Computed values

At the r2SCAN level, BaSrSn in P4/nmm (on the lattice of BaCaSn) shows a nearest-neighbor distance averaged over all atoms of 3.329 Å and a mean distance d_avg of the 4 nearest atoms from the Sr site of 3.314 Å.
According to r2SCAN, NiB4 in R-3m ((0001) biaxial strain, ε∥ = +2%, ε⊥ = 0) has a nearest-neighbor distance averaged over all atoms of 1.762 Å, a minimum distance from B to its nearest neighbors of 1.688 Å and a longest center-to-vertex distance in the B coordination polyhedron of 2.109 Å.
At the r2SCAN level, BiAgSrBa in F-43m (in the unit cell of BaCaAgBi) shows a nearest-neighbor distance averaged over all atoms of 3.489 Å and a mean distance d_avg of the 8 nearest atoms from the Sr site of 3.489 Å.
At the r2SCAN level, TiNb in Cmmm (in the unit cell of NbAl) shows a nearest-neighbor distance averaged over all atoms of 2.819 Å and a mean distance d_avg of the 12 nearest atoms from the Ti site of 2.879 Å.
According to r2SCAN, Mo2Si in P4/nmm (in the unit cell of Ti2Si) has a nearest-neighbor distance averaged over all atoms of 2.597 Å and an average distance from the Mo site to the atoms in its nearest-neighbour shell of 2.639 Å.
At the r2SCAN level, In2CaS4 in Cccm (in the unit cell of CaGa2S4) shows a nearest-neighbor distance averaged over all atoms of 2.466 Å and a mean distance d_avg of the 4 nearest atoms from the In site of 2.453 Å.
At the r2SCAN level, B11 TiAu in P4/nmm (+2.25% shear strain between [110] and [001]) shows a nearest-neighbor distance averaged over all atoms of 2.695 Å, a minimum distance from Ti to its nearest neighbors of 2.695 Å and a longest center-to-vertex distance in the Ti coordination polyhedron of 3.326 Å.
At the r2SCAN level, Ag3Sc2Mg2 in R-3m (in the unit cell of Mg2Sc2Pt3) shows a nearest-neighbor distance averaged over all atoms of 2.686 Å and an average distance from the Ag site to the atoms in its nearest-neighbour shell of 2.916 Å.
According to r2SCAN, Al4Cu5W in P4/mmm (in the unit cell of WRu5Al4) has a nearest-neighbor distance averaged over all atoms of 2.572 Å and a mean distance d_avg of the 8 nearest atoms from the Cu site of 2.606 Å.
According to r2SCAN, ZrGe2C3 in Imm2 (in the unit cell of ZrSi2C3) has a nearest-neighbor distance averaged over all atoms of 1.950 Å and a mean distance d_avg of the 4 nearest atoms from the Ge site of 1.929 Å.
According to r2SCAN, TiSrN2 in R-3m (in the unit cell of SrHfN2) has a nearest-neighbor distance averaged over all atoms of 2.334 Å and a mean distance d_avg of the 6 nearest atoms from the Ti site of 2.224 Å.
At the r2SCAN level, PdCu in C2/m (on the lattice of PdAu) shows a nearest-neighbor distance averaged over all atoms of 2.762 Å and a mean distance d_avg of the 12 nearest atoms from the Cu site of 2.834 Å.